Simulation summary

When a magnesium atom occupying a gallium lattice site in Cu$_{2}$GaAlSe$_{2}$S$_{2}$ (C2) (under the most favorable growth conditions for the defect) is calculated with r2SCAN with HSE06 band edges, the formation energy at the VBM for charge state 0 is 0.94 eV and the formation energy at the VBM for charge state -1 is 1.03 eV.